HSE run on Ba6ZrSe5S3 (space group Fmm2) finished: theoretical band gap Eg = 2.9 eV